{"formula": "Ca6Mg2O", "sg": "Fm-3m", "xc": "r2SCAN", "B0 [GPa]": 30}
{"formula": "IrRu3Sn6LaTe6", "sg": "R-3", "case": "temperature: 300", "xc": "r2SCAN", "κph ∥ c (300 K, BTE, r2SCAN) [W/(m K)]": 0.67}
{"formula": "Rb2CdZn2GeTe6", "sg": "C2/c", "xc": "r2SCAN", "formation energy per atom [eV per atom]": -0.67}
{"formula": "NiNb2", "sg": "I4/mcm", "xc": "r2SCAN", "net magnetization [μB/atom]": 0.00}
{"formula": "GaTi4N2", "sg": "Cmcm", "xc": "r2SCAN", "formation energy per atom [eV per atom]": -1.38}
{"formula": "La2MgSiO6", "sg": "R-3", "xc": "r2SCAN", "density ρ [g/cc]": 6.40, "decomposition energy ΔEd (compound minus competing phases) [meV per atom]": 38, "crystal binding energy relative to isolated atoms [eV per atom]": 6.57}
{"formula": "ZnBeS2", "sg": "R3m", "xc": "r2SCAN", "net magnetization [μB/atom]": 0.00}
{"formula": "In2AgNaSe4", "sg": "P2/m", "xc": "AMSET without the carriers' screening of phonons (r²SCAN's bands fitted to HSE06's, with spin-orbit coupling)", "S (AMSET, p = 10¹⁹ cm⁻³, T = 600 K) [μV K⁻¹]": 466, "inverse hole lifetime due to polar phonons in the impurity-free crystal at 600 K [per ps]": 182.2, "POP share of the total hole scattering rate at 600 K (pure crystal) [%]": 85, "hole conductivity σp from AMSET (10¹⁹ holes/cm³, 600 K) [S/cm]": 24}